Computed values

* Au<sub>4</sub>GaSn<sub>3</sub>Sb in R3m, No. 160: r²SCAN+rVV10 mean atomic volume 22.2 Å^3/atom
* Sc2CuC in P63/mmc: PBE ρ 4.29 g/cm^3, energy relative to competing phases 106 meV/atom, E<sub>coh</sub> per atom 5.20 eV atom⁻¹, Fermi-level density of states 0.72 per eV per atom